Calculated properties

According to DFT (r2SCAN), monoclinic cesium copper sulfide CsCuS4 (space group C2/c) has a density of 3.26 g/cm^3, a decomposition energy ΔEd (compound minus competing phases) of 11 meV/atom and an atomisation energy per atom of 3.26 eV per atom.

According to DFT (r2SCAN), LaHgAlSe4 (space group Ama2) has a density of 6.05 g/cm^3, a decomposition energy ΔEd (compound minus competing phases) of 22 meV/atom and an atomisation energy per atom of 3.86 eV per atom.

At the r2SCAN+rVV10 level, Tl4SnS3 (space group I4cm) shows a density of 7.93 g/cm^3, a decomposition energy ΔEd (compound minus competing phases) of 47 meV/atom and an atomisation energy per atom of 3.14 eV per atom. In experiments on Tl4SnS3 (tetragonal, P4/ncc), the density is 7.84 g/cm³.

At the rev-vdW-DF2 level, rhombohedral cesium chloride Cs3Cl2 (space group R-3m) shows a density of 2.91 g/cm^3 and a total DOS at the Fermi energy of 0.262 per eV per atom.

At the DFT (r2SCAN) level, LiPbP (space group P63mc) shows a density of 5.81 g/cm^3, a decomposition energy ΔEd (compound minus competing phases) of 82 meV/atom and an atomisation energy per atom of 2.94 eV per atom.

At the DFT (PBEsol) level, hexagonal ScBC (space group P-6m2) shows a density of 4.29 g/cm^3 and a total DOS at the Fermi energy of 0.10 per eV per atom.

According to r2SCAN+rVV10, tetragonal ordered Ba0.8Ca0.2O (space group I4) has a density of 5.68 g/cm^3, a decomposition energy ΔEd (compound minus competing phases) of 55 meV/atom and an atomisation energy per atom of 5.40 eV per atom.

According to DFT (r2SCAN), delta-Pd2Al3 has a density of 6.10 g/cm^3, a decomposition energy ΔEd (compound minus competing phases) of -53 meV/atom and a total DOS at the Fermi energy of 0.22 per eV per atom. Experimentally, it has a density of 6.132 g/cm³ (X-ray).

According to r2SCAN+rVV10, InTaS2 (space group P63/mmc) has a density of 7.44 g/cm^3, a decomposition energy ΔEd (compound minus competing phases) of 41 meV/atom, an atomisation energy per atom of 5.27 eV per atom and a total DOS at the Fermi energy of 0.36 per eV per atom.

According to DFT (r2SCAN), monoclinic lithium arsenide LiAs (space group P2_1/c) has a density of 3.76 g/cm^3, a decomposition energy ΔEd (compound minus competing phases) of -7 meV/atom and an atomisation energy per atom of 2.80 eV per atom. Experiment gives LiAs (P21/c) a density of 3.77 g/cm³ (monoclinic, X-ray).

At the DFT (PBE) level, BaGa2Ge2 (space group I4/mmm) shows a density of 5.81 g/cm^3, a decomposition energy ΔEd (compound minus competing phases) of 51 meV/atom, an atomisation energy per atom of 3.29 eV per atom and a total DOS at the Fermi energy of 0.39 per eV per atom.

According to DFT (PBEsol), rhombohedral zirconium nitride Zr7N (space group R-3) has a density of 6.73 g/cm^3 and a total DOS at the Fermi energy of 1.33 per eV per atom.

At the DFT (r2SCAN) level, trigonal rubidium barium aluminum fluoride RbBaAlF6 (space group P3m1) shows a density of 4.75 g/cm^3 and an atomisation energy per atom of 5.15 eV per atom.

At the DFT (r2SCAN) level, beta1-Cu3Al shows a density of 7.48 g/cm^3, a decomposition energy ΔEd (compound minus competing phases) of 17 meV/atom, an atomisation energy per atom of 4.00 eV per atom and a total DOS at the Fermi energy of 0.26 per eV per atom.

At the r2SCAN+rVV10 level, tetragonal rubidium silver oxide RbAgO (space group I4/mmm) shows a density of 4.89 g/cm^3, a decomposition energy ΔEd (compound minus competing phases) of -36 meV/atom and an atomisation energy per atom of 3.14 eV per atom.

According to rev-vdW-DF2, orthorhombic Ra2SbTe2F3 (space group Aem2) has a density of 6.47 g/cm^3.

According to r2SCAN+rVV10, tetragonal lithium beryllium fluoride LiBeF3 (space group P-42_1c) (no spin) has a density of 1.80 g/cm^3 and an atomisation energy per atom of 4.99 eV per atom.

At the DFT (r2SCAN) level, hexagonal molybdenum cobalt phosphide MoCo2P3 (space group P-6m2) shows a density of 6.73 g/cm^3, a decomposition energy ΔEd (compound minus competing phases) of 26 meV/atom, an atomisation energy per atom of 4.76 eV per atom and a total DOS at the Fermi energy of 0.37 per eV per atom.

According to r2SCAN+D3, cubic cesium platinum hydride Cs2PtH6 (space group Fm-3m) has a density of 4.41 g/cm^3 and a decomposition energy ΔEd (compound minus competing phases) of -100 meV/atom.

At the r2SCAN+rVV10 level, CsCu3Te2 (space group P-3m1) shows a density of 4.85 g/cm^3, a decomposition energy ΔEd (compound minus competing phases) of 161 meV/atom and an atomisation energy per atom of 3.31 eV per atom.

According to r2SCAN+rVV10, orthorhombic lithium strontium antimonide LiSrSb (space group Pnma) has a density of 4.41 g/cm^3, a decomposition energy ΔEd (compound minus competing phases) of -93 meV/atom and an atomisation energy per atom of 3.26 eV per atom.

According to r2SCAN+rVV10, hexagonal potassium niobium selenide KNbSe2 (space group P6_3mc) has a density of 5.34 g/cm^3, a decomposition energy ΔEd (compound minus competing phases) of 10 meV/atom and an atomisation energy per atom of 4.47 eV per atom.

At the rev-vdW-DF2 level, K2MgPdF6 (space group C2/m) shows a density of 3.51 g/cm^3 and a decomposition energy ΔEd (compound minus competing phases) of 64 meV/atom.

At the DFT (r2SCAN) level, CaPbO3 (space group Pna21) (no spin) shows a density of 7.14 g/cm^3 and an atomisation energy per atom of 4.63 eV per atom.

At the DFT (r2SCAN) level, K2TlInS4 (space group I-42m) shows a density of 4.19 g/cm^3, a decomposition energy ΔEd (compound minus competing phases) of 16 meV/atom and an atomisation energy per atom of 3.21 eV per atom.

According to r2SCAN+rVV10, orthorhombic potassium copper antimonide K2CuSb (space group Cmcm) has a density of 3.45 g/cm^3, a decomposition energy ΔEd (compound minus competing phases) of 30 meV/atom and an atomisation energy per atom of 2.58 eV per atom.

At the r2SCAN+D4 level, orthorhombic W2O3Cl6 (space group Cmm2) shows a density of 3.66 g/cm^3 and a decomposition energy ΔEd (compound minus competing phases) of 23 meV/atom.

At the DFT (r2SCAN) level, trigonal Li2LuON (space group P3m1) shows a density of 6.94 g/cm^3, a decomposition energy ΔEd (compound minus competing phases) of 87 meV/atom and an atomisation energy per atom of 4.95 eV per atom.

According to DFT (r2SCAN), BaGaSbO (space group R3m) has a density of 5.46 g/cm^3, a decomposition energy ΔEd (compound minus competing phases) of -66 meV/atom and an atomisation energy per atom of 4.23 eV per atom.

At the DFT (r2SCAN) level, triclinic nickel copper phosphide Ni7CuP16 (space group P-1) shows a density of 4.53 g/cm^3, a decomposition energy ΔEd (compound minus competing phases) of 41 meV/atom, an atomisation energy per atom of 4.14 eV per atom and a total DOS at the Fermi energy of 0.25 per eV per atom.

At the optB86b-vdW level, GaC2N3 (space group Cmcm) shows a density of 2.50 g/cm^3.

According to DFT (r2SCAN), delta-TaN (space group Fm-3m) has a density of 15.24 g/cm^3, a decomposition energy ΔEd (compound minus competing phases) of 397 meV/atom, an atomisation energy per atom of 7.33 eV per atom and a total DOS at the Fermi energy of 0.37 per eV per atom. In the lab, it shows a density of 15.6 g/cm³ (δ, fcc). In the lab, TaN (hexagonal, P-62m) shows a cohesive energy of 7.8 eV per atom (atomization enthalpy at 298 K, thermochemical cycle).